{"compound": "zinc-blende ZnS(110), with one H2S for each top Zn, a third of them split into SH and H", "system": "reaction S-H* + WF6 → S-WF5* + HF (first ligand exchange), 1.22 nm² cell", "method": "RPBE//r2SCAN+rVV10", "remark": "r2SCAN+rVV10 missed its lab check on barriers; the reference surface relaxed to a lower form", "activation barrier relative to the adsorbed state [eV]": 0.91, "apparent activation energy (TS relative to the separated reactants) [eV]": 1.58, "Eb,rev referenced to the adsorbed products [eV]": 1.09, "Ea,overall incl. desorption (largest energy increase from any state to a later one) [eV]": 1.58}
{"compound": "Co(acac)3 adsorbed on Si-terminated CoSi2(111) precovered with 4.0 CH3 per nm²", "system": "1.49 nm² cell, acac: acetylacetonate", "method": "rev-vdW-DF2", "remark": "this method missed its lab check on clean surfaces; it binds differently on the clean surface", "coverage-induced change in adsorption energy from the clean surface (positive if weaker) [eV]": 0.18}
{"compound": "HfZrO4", "space_group": "Pc", "system": "Sc on Hf's site next to Y on Hf's site, polar orthorhombic phase, Hf and Zr in alternate (001) planes, charge -1, spin 1/2, about C1 symmetry, nucleus: O with 2 Zr at 2.05 to 2.17 Å and 1 Hf at 2.16 Å, 2.82 Å from the atom with the most spin", "method": "r2SCAN on HSE06 geometries", "remark": "this charge is never the stable one; in a test radical the isotropic part was over 25% off the all-electron value", "¹⁷O Fermi contact term [MHz]": -4.27, "axial component of the ¹⁷O hyperfine tensor, (A∥ − A_iso)/2 [MHz]": -2.92}
{"compound": "amorphous Ga-Zn oxide (Ga:Zn = 2:1)", "system": "O atom (bonded to 2 Ga and 1 Zn; 2.47 Å from the defect) at interstitial H (charge -1; as H on metal; nearest metals Ga at 1.6 Å, Zn at 2.1 Å, Ga at 2.3 Å, Ga at 2.9 Å and Ga at 3.1 Å)", "method": "LAK on r2SCAN geometries", "remark": "such values missed their lab check; a learned potential made the glass; usually not the lowest form at this charge; includes a lasting rearrangement of the glass", "¹⁷O C_Q [MHz]": 4.99}
{"compound": "aqueous conversion of [Co(C5H7O2)(OH)(H2O)3]⁺ (octahedral, singlet, ligand bound by 2 carbonyl O) to [Co(C5H7O2)(OH)(H2O)3]⁺ (octahedral, quintet, ligand bound by 2 carbonyl O)", "system": "ligand, in any protonation state: acetylacetonate", "method": "LC-ωPBE-D3(BJ)/SMD//B3LYP-D4 with no outer waters", "remark": "not checked against measurements", "standard ΔG at 25 °C [kJ/mol]": 28.6}
{"compound": "polar orthorhombic (Pca21) ZrO2 with Zn on 3.12% of the cation sites and compensating vacancies on 1.56% of the O sites", "system": "in-plane lattice fixed to the polar phase's (111) plane at 0% biaxial strain, most stable orientation of this phase, one Zr31ZnO63 special quasirandom structure", "method": "HSE06 on r2SCAN+rVV10 geometries", "remark": "not checked against measurements", "total energy relative to the ferroelectric orthorhombic (Pca2_1) film [meV per formula unit]": 0.0}
{"compound": "amorphous phase of Hf2Si2O5N2", "system": "reaction Hf-O + H2 → Hf-H + H-O of one molecule with one Hf-O bond, in the product formed at one 2.21 Å bond chosen for its low-lying saddle point, between the attacked Hf (bonded to 6 O) and the leaving O (bonded to 3 Hf, at 99° and 137° to the bond)", "method": "r2SCAN+rVV10", "remark": "a learned potential made the glass; other bonds change too; the attacked bond doesn't fully break", "attacked-Hf Bader charge [e]": 2.58, "Bader charge of the leaving oxygen [e]": -1.33, "QTAIM charge of the molecule's attacking H atom [e]": -0.59, "Bader charge of the transferred hydrogen [e]": 0.63}
{"compound": "InGaZnO4 (amorphous)", "system": "O atom (bonded to 2 In and 2 Zn; 3.85 Å from the defect) at an O vacancy holding one H (charge -1; as H on metal; the missing O was bonded to 1 In, 1 Ga and 1 Zn; nearest metals Zn at 1.7 Å, In at 1.9 Å, Ga at 2.3 Å, Ga at 2.6 Å and Ga at 3.1 Å)", "method": "LAK on r2SCAN geometries", "remark": "such values missed their lab check; a learned potential made the glass; it may ionize in a larger cell; metals trap two of the electrons, and in HSE06 such forms are almost never as stable as charge +1", "¹⁷O C_Q [MHz]": -1.75}
{"compound": "corundum (aluminum(III) oxide)", "system": "substitutional gallium on the aluminum site next to substitutional lanthanum on the aluminum site, charge +2, spin 1, about C1 symmetry, nucleus: O with 3 Al at 1.87 to 1.99 Å, with the most spin", "method": "r2SCAN on HSE06 geometries", "remark": "in a test radical the isotropic part was over 25% off the all-electron value", "¹⁷O Fermi contact term [MHz]": -38.8, "axial component of the ¹⁷O hyperfine tensor, (A∥ − A_iso)/2 [MHz]": -44.0}
{"compound": "oxygen interstitial (O_i) in amorphous Ga-Zn oxide with Ga:Zn = 1:2", "system": "where the defect of charge 0 is a peroxide species, first O coordinated to Ga at 1.86 Å and Zn at 2.09 Å, second to Zn at 1.91 and 2.12 Å, EF at the bottom of the conduction band, with respect to 1/2 O2", "method": "r²SCAN", "remark": "a learned potential made the glass; not checked against measurements, and a related check on crystals missed; one site in one model", "ΔEf (charge 0) [eV]": 1.02, "ΔEf (charge -2) [eV]": -1.33}
{"compound": "wurtzite GaN", "space_group": "P63mc", "system": "interstitial P, neutral, 1 unpaired electron, 1e20 defects/cm³, averaged over directions", "method": "PBEsol (partly with r2SCAN force constants) + T-matrix and Boltzmann transport", "remark": "the same calculation in r2SCAN missed its lab check; leaves out scattering by the defect's spin or reorientation; from a small supercell, whose images affect the defect strongly", "lattice thermal conductivity at room temperature with a boundary scattering length of 20 nm [W/(m K)]": 14.3, "lattice thermal conductivity at room temperature with a boundary scattering length of 100 nm [W/(m K)]": 28.8, "lattice thermal conductivity at room temperature with a boundary scattering length of 1000 nm [W/(m K)]": 51.6}
{"compound": "gas-phase dissociation Co(CO)(NO)(thf) → Co(CO)(thf) + NO", "system": "thf: tetrahydrofuran", "method": "PBE0-D3(BJ)//ωB97X-D3(BJ)", "remark": "not checked against measurements", "bond dissociation energy (BDE) at 0 K [eV]": 1.91}
{"compound": "ferroelectric orthorhombic hafnium(IV) oxide", "system": "substitutional nitrogen on the oxygen site next to substitutional scandium on the hafnium site, lowest-energy structure taken separately for each charge", "method": "HSE", "remark": "the supercell may bias an open shell's anisotropy; not checked against measurements", "ΔEf (q = +3, EF = E_VBM) at a hydrostatic volume change ΔV/V0 = -1.5% [meV]": 144, "ΔEf (q = +3, EF = E_VBM) at a hydrostatic volume change ΔV/V0 = +1.5% [meV]": -163, "formation energy at -2% (001) biaxial strain relative to the unstrained crystal, charge state +3, Fermi level at the valence band maximum [meV]": 306, "formation energy at +2% (001) biaxial strain relative to the unstrained crystal, charge state +3, Fermi level at the valence band maximum [meV]": -342, "ΔEf (q = +3, EF = E_VBM) at -1% strain under uniaxial stress along [100] [meV]": 68, "ΔEf (q = +3, EF = E_VBM) at +1% strain under uniaxial stress along [100] [meV]": -72}
{"compound": "bare Al(111) surface", "system": "ordered monolayer of the amine C12H27N (R-NH2 → RNH2*, R = dodecyl), 4.84 molecules per square nanometre, with 1 in the computational cell", "method": "r2SCAN+rVV10 on rev-vdW-DF2 geometries", "remark": "not checked against measurements", "Φ_bare [eV]": 4.21}
{"compound": "gaseous CH2NHMe", "system": "name: methylaminomethyl radical", "method": "binary-encounter-Bethe (BEB) theory on G0W0 levels//ωB97X-D3(BJ)", "remark": "this method missed its lab check", "maximum total electron-impact ionization cross section [Å²]": 8.73}
{"compound": "amorphous In-Zn oxide (In:Zn = 1:5)", "system": "O atom (bonded to 1 In and 3 Zn; to 1 In and 2 Zn without the defect; 3.57 Å from the defect) at an O vacancy (charge 0; the missing O was bonded to 2 In and 2 Zn; nearest metals Zn at 1.7 Å, In at 1.9 Å, In at 2.3 Å, Zn at 2.3 Å and Zn at 2.9 Å)", "method": "r²SCAN", "remark": "such values missed their lab check; a learned potential made the glass; it may ionize in a larger cell", "¹⁷O C_Q [MHz]": 3.23, "quadrupole asymmetry parameter η": 0.29}
{"compound": "In substituting for Hf near the a-HfO2/a-In3GaZn2O8 interface", "system": "2.1 Å from interface 1 in a-HfO2, coordinated by 8 O", "method": "HSE", "remark": "one site in one model; this method missed its lab check", "isotropic O-17 hyperfine coupling constant of the atom with the largest spin density, charge state 0 [MHz]": -49.9}
{"compound": "ordered Mg0.75Cd0.25Te", "space_group": "#215", "system": "tungsten in an interstitial position, ordered alloy, at the chemical-potential limit that minimizes the defect formation energy, μ_W = 0 eV referenced to the element", "method": "r2SCAN+rVV10 with HSE06 band edges", "remark": "a lower state may be missing; an unsure finite-size correction; not checked against measurements", "ΔEf(q = +4) with the Fermi energy at the VBM [eV]": 2.44, "ΔEf(q = +3) with the Fermi energy at the VBM [eV]": 2.08}
{"compound": "bare monoclinic ZrO2(-111)", "system": "surface Zr atom (bonded to 6 O, and to As of the adsorbate; 1.1 Å below the adsorbate-free surface's top heavy atom) beside intact adsorbed AsH3, coverage 0.75 per nm²", "method": "r2SCAN ΔSCF on r2SCAN+rVV10 geometries", "remark": "its lab check passed, but had no case like this; less sure for a transition metal in a compound", "EB(Zr 3d5/2) − EB(substrate Zr 3d5/2) [eV]": 0.13, "initial-state term of ΔEB(Zr 3d5/2) relative to the substrate line [eV]": 0.15, "final-state component of the Zr 3d5/2 CLS (referenced to the substrate line) [eV]": -0.02}
{"compound": "dissociation of adsorbed SiH3N(CH3)2 into adsorbed SiH2N(CH3)2 and H on Co/Si-terminated CoSi(100) at a preadsorbed Si coverage of 13.7 nm⁻²", "system": "surface cell area 1.17 nm²", "method": "r2SCAN+rVV10//rev-vdW-DF2", "remark": "the same calculation in rev-vdW-DF2 missed its lab check on clean surfaces' barriers; the slab's lower magnetic state isn't used; it binds differently on the clean surface", "transition-state energy relative to that on the clean surface, both referenced to the gas phase [eV]": 1.96}
{"compound": "single ruthenium adatom at the B-type step edge, with its triangular microfacet, on hafnium (0001)", "method": "RPBE", "remark": "the adatom is metastable, as it's lower once it enters or rearranges the surface", "ΔE(terrace → step foot) [eV]": -0.747}
{"compound": "monoclinic As2Se3", "space_group": "P21/c", "system": "interstitial Ar", "method": "r2SCAN+rVV10 with HSE06 band edges", "remark": "the carriers may be the host's own; a lower state may be missing; the guest may have taken a host atom's site", "most positive stable charge state [e]": 2}
{"compound": "amorphous oxide with a metal composition of In:Ga:Zn = 1:4:1", "system": "O atom (bonded to 3 Ga; to 1 In and 2 Ga without the defect; 2.35 Å from the defect) at interstitial H (charge -1; as H on metal; nearest metals In at 1.9 Å, Ga at 1.9 Å, Zn at 2.6 Å, Ga at 2.8 Å and Zn at 3.1 Å)", "method": "HSE06 on r2SCAN geometries", "remark": "such values missed their lab check; a learned potential made the glass; usually not the lowest form at this charge; includes a lasting rearrangement of the glass", "¹⁷O C_Q [MHz]": 3.94}
{"compound": "elemental silicon (Si)", "space_group": "#227", "system": "interstitial Al at the 90° Shockley partial, Burgers vector 1/6⟨112⟩, line along ⟨110⟩, glide plane (111), core structure: glide set, with the single-period reconstruction, one defect per 15.4 Å of line", "method": "HSE06 on r2SCAN geometries", "remark": "the same calculation in r2SCAN missed its lab check; the clean core has a lower form, which was corrected for", "Eb to the dislocation (q = +1, Eb > 0 attractive) [eV]": 1.01}
{"compound": "diamond-cubic Ge", "space_group": "Fd-3m", "system": "Te on Ge's site, charge +1, 1 unpaired electron", "method": "r²SCAN", "remark": "sensitive to a small gap between the defect's levels", "Te–Ge stretching force constant for the nearest Ge atom [eV/Å²]": 3.8, "bond-stretching force constant between tellurium and each of its 2nd to 4th closest germanium atoms [eV/Å²]": 3.2}
{"compound": "2H-MoTe2", "space_group": "P63/mmc", "system": "interstitial W, with the pure elements as reservoirs", "method": "rev-vdW-DF2 with HSE06 band edges", "remark": "a lower state may be missing; not checked against measurements", "formation energy (EF = Eg/2) [eV]": 3.08, "most stable charge state with the Fermi level at midgap [e]": 1}
{"compound": "gas-phase ligand exchange Ru(acac)3 + BH3 → RuH(acac)2 + BH2OC(CH3)(CHC(CH3)(O))", "system": "acac: acetylacetonate", "method": "ωB97X-D3(BJ)", "Ru–H internuclear separation for the new bond in the first-listed product [Å]": 1.53, "Ru–H Mayer bond order in the first product (new bond)": 1.00, "net atomic charge of Ru in the first product by Hirshfeld partitioning [e]": 0.46, "distance between the newly bonded B and O atoms in the second product [Å]": 1.53, "B-O Mayer BO (bond formed, product 2)": 1.58, "net charge on B in the second product from Hirshfeld population analysis [e]": 0.06}
{"compound": "Janus WSSe homobilayer with atomic sequence Se-W-S-S-W-Se and stacking sequence AbA BcB from bottom to top", "system": "-4% in-plane biaxial strain, sites labeled bottom to top, uppercase for anions and lowercase for cations", "method": "rev-vdW-DF2", "remark": "not checked against measurements", "VBM energy with the top-side vacuum level set to zero [eV]": -5.069, "E_CBM − E_vac (top side) [eV]": -3.777}
{"compound": "sinoite (disilicon dinitride oxide)", "system": "substitutional fluorine on the oxygen site, M_tot = 1 μ_B at q = 0, M_tot = 0 μ_B at q = -1, metastable state at q = 0", "method": "DD-r2SCAN", "remark": "one charge is never the lowest (negative U); it has rearranged away from the named sites; one vibration describes it poorly; such values missed their lab check", "Huang–Rhys factor S for relaxation in charge state 0 from the geometry of charge state -1": 95, "effective phonon frequency ħΩ for charge state 0 in the 0/-1 configuration coordinate diagram [meV]": 23, "Huang–Rhys factor S for relaxation in charge state -1 from the geometry of charge state 0": 79, "effective phonon frequency ħΩ for charge state -1 in the 0/-1 configuration coordinate diagram [meV]": 40, "emission FWHM at 0 K for hole capture in charge state -1 [eV]": 0.61}
{"compound": "Mg monomer at an A step (square microfacet) on Ag(111)", "method": "transition-state theory on RPBE with r2SCAN+rVV10's prefactor", "remark": "the same calculation in r2SCAN+rVV10 missed its lab check on barriers", "per-path rate constant for interlayer hopping down the step at 25 °C [s⁻¹]": 2.2e+08, "per-path rate constant for interlayer hopping down the step at 100 °C [s⁻¹]": 1.5e+09, "per-path rate constant for interlayer hopping down the step at 250 °C [s⁻¹]": 1.3e+10, "per-path rate constant for interlayer hopping down the step at 400 °C [s⁻¹]": 4.3e+10}
{"compound": "TaSi2", "space_group": "P6222", "system": "free-standing 1.13 nm thick (10-11) film, 29 atomic layers, both faces Si-terminated and cut 0.67 Å above the next Si layer, 300 K, current along [11-2-3]", "method": "RPBE on rescaled r2SCAN geometries", "remark": "not checked against measurements", "conductance per unit width in the ballistic limit [G₀/nm]": 4.04, "area-specific ballistic conductance G_bal/A [×10¹⁵ S/m²]": 0.275, "bulk-normalized ballistic conductance per area": 0.739, "relative conductivity σ/σ_bulk (constant-τ approximation, same τ for both)": 0.350}
{"compound": "reaction Ir(acac)* + H* → Ir* + Hacac* on Ir(100)", "system": "Hacac: acetylacetone (enol), acac: acetylacetonate", "method": "optB88-vdW//rev-vdW-DF2", "remark": "the same calculation in rev-vdW-DF2 missed its lab check; the saddle is only one stage's, and another may be higher; DFT didn't follow the whole path", "activation barrier from reactants adsorbed at infinite separation [eV]": 1.35}